Calculated properties

When O vacancy with 2 added F atoms near the amorphous HfO₂/amorphous SiO₂ interface (within non-crystalline SiO₂, 0.8 Å from interface no. 1) is calculated with r2SCAN meta-GGA (remark: one site in one model; not checked against measurements), the binding energy (positive if bound) relative to 2 separate atoms of interstitial F 4.8 Å into the amorphous SiO2 (Fermi level at mid-gap of amorphous HfO2) is 4.13 eV and the binding energy (positive if bound) relative to 2 separate atoms of interstitial F 4.8 Å into the amorphous SiO2 (Fermi level at the CBM of amorphous HfO2) is -0.31 eV.

When N substituting for O neighboring La substituting for Zr in HZO [Pc, #7] (alloy with ordered site occupancies, energetically preferred defect structure taken separately for each charge) is calculated with r2SCAN meta-GGA (remark: the supercell may bias an open shell's anisotropy; not checked against measurements), the lowest principal value of the elastic dipole (positive if it expands the crystal) (charge +1, Fermi level at the valence band top) is 17.3 eV, the middle principal value of the elastic dipole (positive if it expands the crystal) (charge +1, Fermi level at the valence band top) is 21.6 eV and the highest principal value of the elastic dipole (positive if it expands the crystal) (charge +1, Fermi level at the valence band top) is 29.7 eV.

When substitutional Pt solute on the Ag site at a coherent (111) twin boundary in silver [Fm3̄m, #225] is calculated with r2SCAN (VASP), the Bader charge of Pt (on the site nearest the fault plane) is -0.5 e, the shortest Pt-Ag distance (on the site nearest the fault plane) is 2.884 Å, the displacement of Pt off its site (on the site nearest the fault plane) is 0.00 Å, the Bader charge of Pt (far from the fault) is -0.5 e, the shortest Pt-Ag distance (far from the fault) is 2.884 Å and the displacement of Pt off its site (far from the fault) is 0.00 Å.

We ran HSE06//r2SCAN+rVV10 on an individual vanadium atom adsorbed on Si(111) whose outermost atoms are each terminated by one fluorine atom (remark: the same calculation in r2SCAN+rVV10 missed its lab check on barriers; the program warned about an electronic state; an idealized termination) and found that its hopping diffusion barrier in the easiest direction is 0.205 eV.

We ran r2SCAN-D4//ωB97X-D3(BJ) on the gas-phase insertion Ni(tmeda)Cl2 + SiCl2 → Ni(SiCl3)(tmeda)Cl (tmeda: tetramethylethylenediamine) (remark: the same calculation in ωB97M-V missed its lab check on transition metals' reaction enthalpies; a ground state's spin is unsure) and found that its reaction enthalpy at 298 K is -163.3 kJ/mol.

We ran DLPNO-CCSD(T)/CBS//B3LYP-D4 plus ωB97M-V/SMD solvation on the aqueous cleavage of the Si-N bond of Si(NH2)2(OH)-NH2 (a cluster model of silicon nitride) by acid hydrolysis with H3O⁺ (3 further explicit waters, etchant at 1 mol/L, associative path) (remark: this method missed its lab check) and found that its Gibbs energy of the second intermediate relative to the separated reactants (adduct, 25 °C) is 0.1 kJ/mol, its Gibbs energy of the third intermediate relative to the separated reactants (adduct, 25 °C) is -84.9 kJ/mol and its Gibbs energy of the fourth transition state relative to the separated reactants (Si-N breaks, 25 °C) is -47.5 kJ/mol.

When Cd substituting for In in cubic indium arsenide [F4̄3m, #216] (q = -1, n_def = 1 × 10²⁰ cm⁻³, no scattering by free carriers) is calculated with HSE06 (partly with r2SCAN force constants) + T-matrix and Boltzmann transport (remark: the same calculation in r2SCAN missed its lab check on dopants that give free carriers; the defect's scattering is probably a little low), the lattice thermal conductivity at 300 K (free paths limited by boundaries to 20 nm) is 3.17 W/(m K), the lattice thermal conductivity at 300 K (free paths limited by boundaries to 100 nm) is 6.97 W/(m K) and the lattice thermal conductivity at 300 K (free paths limited by boundaries to 1000 nm) is 14.6 W/(m K).

We ran r2SCAN+rVV10 on vacancy-compensated Si-doped AlN in the layered hexagonal phase, kept flat, with 6.25% Si and 2.08% vacancies per cation site (film constrained in plane to the (0001) net of the wurtzite phase, equibiaxial strain 0%, alloy modeled by one Al₄₄Si₃N₄₈ SQS) (remark: not checked against measurements) and found that its lattice constant a is 3.095 Å and its lattice constant c is 4.422 Å.

When F on N's site next to Mn on Ga's site in wurtzite GaN [P63mc] (charge -1, spin 5/2, about C1 symmetry, nucleus: N with 3 Ga at 1.89 to 1.92 Å and 1 Mn at 2.09 Å, 2.09 Å from the atom with the most spin) is calculated with DD-PBE0 on HSE06 geometries, the isotropic ¹⁴N hyperfine coupling a is 1.97 MHz, the axial ¹⁴N hyperfine coupling b (A∥ = a + 2b) is 0.45 MHz, the quadrupole coupling eQVzz/h of ¹⁴N is -1.58 MHz and the net spin on the atom (in its Voronoi cell) is 0.068 electrons.

We ran HSE06 on r2SCAN geometries on an In atom (bonded to 5 O at 2.08 to 2.22 Å) in amorphous In-Ga-Zn oxide (In:Ga:Zn = 1:3:2) (defect-free, quenched sample 6) (remark: such values missed their lab check, which had only other elements; a learned potential made the glass) and found that its quadrupole coupling C_Q of ¹¹⁵In is -202 MHz.

We ran optB86b-vdW on Ga₂SSe (GaSe structure) bilayer, AbbA BaaB, layers ordered S-Ga-Ga-Se then Se-Ga-Ga-S going up (atomic planes listed from the bottom, A/B/C for anions and a/b/c for cations) (remark: not checked against measurements; sensitive to the choice of valence shells) and found that its interlayer spacing between the facing atomic planes is 3.264 Å.

When an interstitial Al atom in zinc-blende gallium antimonide (q = +1, n_def = 1 × 10²⁰ cm⁻³, no scattering by free carriers) is calculated with PBEsol (partly with r2SCAN force constants) + T-matrix and Boltzmann transport (remark: the same calculation in r2SCAN missed its lab check on dopants that give free carriers; the defect's scattering is probably a little low; from a small supercell, whose images affect the defect strongly; the host's gap nearly or wholly closes in this functional), the lattice thermal conductivity at 300 K (with only the defect's force-constant change, as if it had no mass) is 19.1 W/(m K).

When N substituting for Se neighboring Al substituting for Zn in zinc-blende ZnSe (charge 0, C3v symmetry, local vibrational mode: the highest of 4, shared by the defect's Al and N) is calculated with HSE06 at r2SCAN's lattice, the harmonic wavenumber (64-site cell, one k-point) is 698 cm-1.

We ran r2SCAN+rVV10 on the reaction Ga-O + NH3 → Ga-NH2 + H-O of one molecule with one Ga-O bond in non-crystalline InGaZnO₄ (for one 1.91 Å Ga–O bond chosen for a low-energy transition state, attacked Ga bonded to 5 O, leaving O bonded to 2 Ga and 1 In at 104° and 105° to that bond) (remark: barely checked against measurements; a learned potential made the glass; other bonds change too; probably about 0.2 eV too low, to judge by coupled cluster on molecules; the search is unsure in glasses with a metal) and found that its transition-state energy (relative to the free gas and the empty glass) is 0.17 eV.

We ran HSE06 ΔSCF on r2SCAN+rVV10 geometries on a C atom (in C2H6Al; bonded to 3 H and Al) of reacted AlMe3 (split into C2H6Al (on Ga and O) and CH3 (on Ga)) on bare (010)-oriented β-Ga₂O₃ surface (surface coverage 0.73 nm⁻²) (remark: not checked against measurements; the surface is metastable, as it has a lower form; other products may be lower) and found that its core-level C 1s binding-energy shift (relative to C bonded to 3 H and Al in gaseous AlMe3) is 0.03 eV.

When the Nb(NH₂)₃F₂···NH₃ precursor complex on the gas-phase protolysis pathway to Nb(NH₂)₄F + HF (total electron spin 0) is calculated with ωB97X-D3(BJ), the H-F distance (bond that the reaction forms) is 2.33 Å and the H-F Mayer bond order (bond that the reaction forms) is 0.00.

We ran DD-PBE0 on HSE06 geometries on Zn substituting for Al neighboring Li substituting for Al in wurtzite aluminum nitride [P6₃mc, #186] (charge 0, spin 3/2, about Cs symmetry, nucleus: Li with 4 N at 1.96 to 2.13 Å, part of the defect, 2.13 Å from the atom with the most spin) and found that its isotropic ⁷Li hyperfine coupling a is 0.99 MHz, its axial ⁷Li hyperfine coupling b (A∥ = a + 2b) is -1.42 MHz, its quadrupole coupling eQVzz/h of ⁷Li is 0.18 MHz and its net spin on the atom (in its Voronoi cell) is 0.109 electrons.

We ran RPBE//rev-vdW-DF2 on cyclo[CH₂CH₂CHCHCH]* decomposition to adsorbed cyclopentadiene and adsorbed atomic hydrogen on Al-terminated NiAl(100) (remark: the barrier may be too low, as DFT didn't follow the whole path) and found that its activation barrier from the adsorbed reactant is 0.91 eV.

When an interstitial H atom neighboring F substituting for O in theta-aluminum oxide (charge -1, spin 1/2, on the O site with 3 Al at a mean 1.83 Å, about C1 symmetry, nucleus: Al with 6 O at 1.79 to 2.03 Å, 3.24 Å from the atom with the most spin) is calculated with DD-PBE0 on HSE06 geometries (remark: this charge is never the stable one; the isotropic part lacks core polarization), the isotropic ²⁷Al hyperfine coupling a is 66.9 MHz and the axial ²⁷Al hyperfine coupling b (A∥ = a + 2b) is 2.71 MHz.

We ran harmonic transition-state theory on r2SCAN+rVV10//rev-vdW-DF2 on the dissociation of adsorbed Al(CH₃)₃ into adsorbed Al(CH₃)₂ and CH₃ on the Al/Ir-terminated IrAl(110) surface already bearing 7.8 CH₃ per nm² (cell cross-section 1.02 nm^2) (remark: the same calculation in rev-vdW-DF2 missed its lab check on clean surfaces' barriers; the surface itself rearranges; the layer rearranges into a higher form than its reference, and a lower one may exist; getting through the layer probably has a higher barrier; no saddle was found on the path) and found that its log10 of the reaction probability per collision from the gas (300 °C, if the layer doesn't block it) is -16.3.

We ran LAK on r2SCAN geometries on an O atom (bonded to 3 In and 1 Ga; 3.96 Å from the defect) at an O vacancy with one H 2.5 Å away (charge -1; as H on metal; the missing O was bonded to 3 In and 1 Zn; the metals nearest to the vacant site are In at 1.6 Å, In at 1.8 Å, Zn at 2.7 Å, In at 2.7 Å and In at 3.3 Å) in amorphous oxide with a metal composition of In:Ga:Zn = 5:1:3 (remark: such values missed their lab check; a learned potential made the glass; metals trap two of the electrons, and in HSE06 such forms are almost never as stable as charge +1) and found that its quadrupole coupling C_Q of ¹⁷O is -2.67 MHz.

We ran HSE06-D3(BJ)//r2SCAN+rVV10 on the etch step *AsH2 + *AsH → *As + AsH3(g) (AsH3 forming from AsH2 and a neighbouring AsH; once the site has reacted with 3 HBr) on bare GaAs(110) (1.35 nm² cell) (remark: not checked against measurements; a better way to the gas may need less; the product's form varies between like surfaces) and found that its desorption energy of the gaseous product is 1.22 eV.

When an O atom (bonded to 3 In and 1 Zn at 2.04 to 2.27 Å) in amorphous oxide with a metal composition of In:Ga:Zn = 4:1:1 (defect-free, melt-quenched sample 7) is calculated with HSE06 on r2SCAN geometries (remark: such values missed their lab check; a learned potential made the glass), the quadrupole coupling C_Q of ¹⁷O is 2.15 MHz.

When CH3OH adsorbed on Mo(321) precovered with 3.6 N(CH3)2 per nm² (1.11 nm² cell) is calculated with optB88-vdW//rev-vdW-DF2 (remark: the same calculation in rev-vdW-DF2 missed its lab check on clean surfaces), the adsorption energy (negative if bound) is -0.43 eV and the change in adsorption energy from the clean surface (positive if weaker) is 0.62 eV.